monoclinic wolframite-type CuWO$_4$ was studied in r²SCAN+U+rVV10, where its enthalpy of formation equals -1.75 eV/atom. Measurements on CuWO4 (P-1) find a formation enthalpy of -1105 kJ/mol (298 K). ThVN3 in Pm-3m was studied in HSE06, where its computed E$_{gap}$ equals 0.00 eV. Within r²SCAN+U+rVV10, TiSbCO$_5$ in C2/m is found to have a computed E$_{gap}$ of 2.26 eV. Within r²SCAN+rVV10, BiRuO5 in P-1 is found to have an enthalpy of formation of -1.05 eV/atom. Within r²SCAN+U, SrNi$_2$O$_4$ in P$\bar{1}$ is found to have an enthalpy of formation of -1.64 eV/atom. Within r2SCAN, Zr2Cr3Ni in Cmcm is found to have a site magnetic moment (max.) of 2.61 μ_B, a saturation magnetic polarisation J$_s$ of 0.28 T, a magnitude of the spin polarisation of the Fermi-level density of states of 16 % and an energy gain of the FM state over the most stable alternative spin configuration of -192 meV per magnetic atom. Within r²SCAN+U, ZnVO$_3$ in C2/c is found to have an enthalpy of formation of -2.15 eV/atom. Within r2SCAN, Nb$_3$V$_2$Mn$_7$(01$\bar{1}$2) surface in R3m is found to have a surface energy per unit area of 2.34 J/m2. L12 CoNi$_3$ was studied in r2SCAN, where its enthalpy of formation equals 0.02 eV/atom. Y$_2$GaP$_3$ in P3m1 was studied in r²SCAN+rVV10, where its formation energy ΔE$_{cp}$ relative to the most competing phases equals 33 meV/atom and its density of states at the Fermi energy equals 0.07 per eV per atom. Within r²SCAN+U+rVV10, CuWO$_3$F$_2$ in P2$_1$/m is found to have an enthalpy of formation of -2.07 eV/atom. Within PBEsol, Co2ZnAl in Fm-3m is found to have a shear modulus G of 107 GPa and a Young's modulus (Y) of 270 GPa. Within r²SCAN+rVV10, Mn3C6N8S3 in P-6 is found to have a stabilization energy of the most stable spin configuration found, collinear or not, relative to the trial's own configuration of 11.5 meV per magnetic atom, an energy gain of noncollinear order at fixed geometry of 12.7 meV per magnetic atom, an angle between the nearest non-collinear spins of 120 °, an energy gain of noncollinear order over the lowest collinear state of 11.5 meV per magnetic atom, an energy gain of noncoplanar order over the lowest coplanar or collinear state of 0.0 meV per magnetic atom and a stabilization energy of the lowest collinear or noncollinear state relative to the ferromagnet of 131 meV per magnetic atom. Ba$_3$Mn$_3$O$_7$ in Cc was studied in r2SCAN, where its net magnetization equals 0.00 Bohr magnetons per atom. Zr$_3$Be$_3$Si$_2$B in P$\bar{6}$2m was studied in the RPA on the bulk modulus (on r²SCAN's orbitals), where its bulk modulus K calculated within the RPA equals 154 GPa. Ta$_4$H$_3$(532) surface in I$\bar{4}$3d was studied in r2SCAN, where its surface energy per unit area equals 2.19 J/m2. Within r²SCAN+rVV10, BeAlAsTe in P3m1 is found to have a ρ of 4.37 g/cm³, a formation energy ΔE$_{cp}$ relative to the most competing phases of 29 meV/atom and a crystal binding energy relative to isolated atoms of 3.80 eV/atom. Within r2SCAN, Na2Hg2O2(O2) in P-1 is found to have an enthalpy of formation of -0.79 eV/atom. FeNiAl2 in P4/mmm was studied in r2SCAN, where its atomic volume equals 11.9 Å3/atom. Within r2SCAN, Zr$_4$TaWTc$_4$C$_5$ in P4mm is found to have an enthalpy of formation of -0.60 eV/atom. Within r²SCAN+rVV10, CoHf2Se6 in P-31m is found to have an enthalpy of formation of -1.02 eV/atom. Y$_2$PdAs$_2$ in P6$_3$/mmc was studied in r2SCAN, where its bulk modulus equals 97 GPa. HoFeC$_2$ in Amm2 was studied in r2SCAN, where its current spin polarization along the optimal direction equals 0.00 %, its largest altermagnetic band splitting equals 0.00 eV and its average altermagnetic spin splitting equals 0.000 eV. ZnPd$_2$SiO$_5$ in I4$_1$/a was studied in r2SCAN, where its net magnetization equals 0.00 Bohr magnetons per atom.